Q: What does r2SCAN+rVV10 give for a regular Si-O bond near the interface of SiO2 on the polar faces of GaN (1.3 Å into the amorphous SiO2 from interface 1, the Ga face, (0001), of GaN against SiO2, total charge 0, reaction: Si-O + H2O → Si-OH + H-O) (remark: one path at one site in one model; an end point may not be fully relaxed; the products have a lower arrangement; not checked against measurements)?
A: The energy difference between final and initial states, E_f − Ei is 0.24 eV.

Task: estimate the r2SCAN+rVV10 result for a Si dangling bond (backed by two Si and one O) near the interface of SiO2 on Si(001) (1.2 Å into the Si from interface 1, total charge 0, reaction: Si• + HCl → Si-Cl + H) (remark: one path at one site in one model; the released atom ends up bonded, not free; an end point may not be fully relaxed; the path dips below its start; the path dips below its end; not checked against measurements).
Answer: energy difference between final and initial states, E_f − Ei -0.94 eV

Task: estimate the HISS result for regular Al-O bond near the a-Al₂O₃/a-In₃GaZn₂O₈ interface (2.8 Å into the amorphous Al2O3 from interface 2, total charge 0, reaction: among the atoms of Al-O + HF, a step that breaks O-Al, Al-O, Al-O and O-H and forms Al-O, Al-O and O-H) (remark: one path at one site in one model; not checked against measurements).
Answer: energy difference between final and initial states, E_f − Ei -0.61 eV

Q: What does HISS give for a C dangling bond (backed by three Si, a C adatom over a second-layer C) near the interface of nitrided SiO2 on the polar faces of 4H-SiC (0.5 Å into the amorphous SiO2 from interface 1, the Si face, (0001), of 4H-SiC against nitrided SiO2, total charge +1, reaction: C-H + H on an anion → bare C + H2) (remark: one path at one site in one model; the bonds that change differ from those named; an end point may not be fully relaxed; the path dips below its start; the reactants have a lower arrangement; the same calculation in HSE06 missed its lab check)?
A: The energy difference between final and initial states, E_f − Ei is 0.25 eV.

Q: What does HISS give for an N dangling bond (backed by two Si) near the interface of Si2N2O on Si(001) (0.9 Å into the amorphous Si2N2O from interface 1, total charge +1, reaction: N-H + H in a bond of the channel → bare N + H2) (remark: one path at one site in one model; the atom ends bonded to another, not bare; an end point may not be fully relaxed; the path dips below its start; not checked against measurements)?
A: The energy difference between final and initial states, E_f − Ei is 0.64 eV.

Q: What does r²SCAN give for an intact Si–O bond close to the interface between amorphous SiO₂ and the amorphous InGaZnO₄ beneath it (model 2) (0.8 Å into the amorphous SiO2 from interface 2, total charge 0, reaction: Si-O + H2 → Si-H + H-O) (remark: one path at one site in one model; not checked against measurements)?
A: The energy difference between final and initial states, E_f − Ei is 1.45 eV.

Q: What does HSE06 give for O-vacancy defect near the interface of an amorphous HfO₂ film on amorphous InGa₃Zn₂O₈ (1.0 Å into the amorphous HfO2 from interface 1, total charge 0, reaction: the O vacancy + H2 → 2 H on its cations) (remark: one path at one site in one model; the H2 is bound to the site; an end point may not be fully relaxed; the path dips below its end; the reactants have a lower arrangement; not checked against measurements)?
A: The energy difference between final and initial states, E_f − Ei is -1.49 eV.

Task: estimate the r2SCAN+rVV10 result for O-vacancy defect near the interface of an amorphous HfO₂ film on amorphous InGaZn₄O₇ (0.9 Å into the amorphous InGaZn4O7 from interface 2, total charge 0, reaction: the O vacancy + H2 → 2 H on its cations) (remark: one path at one site in one model; not checked against measurements).
Answer: energy difference between final and initial states, E_f − Ei -0.34 eV

Task: estimate the RPBE result for Si DB with Si_2O backbonding near the interface of HfO₂/SiO₂/Si(001) (0.6 Å into the Si from interface 1, the upper (001) face of Si against SiO2, total charge 0, reaction: Si• + H2S → Si-SH + H) (remark: one path at one site in one model; the released atom ends up bonded, not free; not checked against measurements).
Answer: energy difference between final and initial states, E_f − Ei -0.96 eV